[HSE06 on r²SCAN geometries] low-density a-InGaZnO4 (ρ = 5.24 g/cm³), Ga atom (bonded to 4 O; 3.80 Å from the defect) at interstitial H (charge -1; as a hydroxyl; nearest metals Ga at 2.5 Å, In at 2.6 Å, Zn at 2.8 Å, In at 3.0 Å and In at 3.1 Å) (remark: such values missed their lab check; a learned potential made the glass; metals trap two of the electrons, and in HSE06 such forms are almost never as stable as charge +1): quadrupole interaction constant C_Q of the ⁷¹Ga nucleus = 14.9 MHz